First-principles data

- monoclinic Cs3La3S3Te2Se [Cm, #8]: HSE06 hybrid DFT energy of formation -1.92 eV/atom